First-principles data

| compound | symmetry | system | observed | functional | result |
|---|---|---|---|---|---|
| Nd₂FeOs₃B₄ | C2, #5 | nonmagnetic calculation | - | PBE | density 10.84 g/cm³; states at Fermi level 0.49 per eV per atom |
| TiAu₂ | I4/mmm, #139 | - | - | r2SCAN | density 14.50 g/cm³; energy above competing phases -61 meV/atom; cohesive energy 4.33 eV/atom; states at Fermi level 0.41 per eV per atom |
| Hf₂Ni₂Sn | Pm, #6 | - | - | r2SCAN | density 11.06 g/cm³; energy above competing phases 133 meV/atom; cohesive energy 5.53 eV/atom; states at Fermi level 0.37 per eV per atom |
| CeHf₃N₅ | Cmcm, #63 | - | - | PBE | density 10.71 g/cm³; cohesive energy 7.20 eV/atom; states at Fermi level 0.50 per eV per atom |
| LiNbO3-type zinc metatitanate | R3c, #161 | - | ZnTiO3 (R-3): density = 5.12 g/cm³ (298 K) | PBE | density 5.05 g/cm³; energy above competing phases 57 meV/atom; cohesive energy 5.50 eV/atom |
| aluminum orthoborate (AlBO₃) | Pbca, #61 | - | - | r2SCAN | density 3.69 g/cm³; energy above competing phases 44 meV/atom; cohesive energy 6.57 eV/atom |
| CaPtTeO₆ | P312, #149 | - | - | r²SCAN+rVV10 | density 6.56 g/cm³; energy above competing phases -47 meV/atom; cohesive energy 4.72 eV/atom |
| Cu₄TiS₄ | I-42m, #121 | - | - | r2SCAN | density 4.62 g/cm³; energy above competing phases -51 meV/atom; cohesive energy 4.29 eV/atom |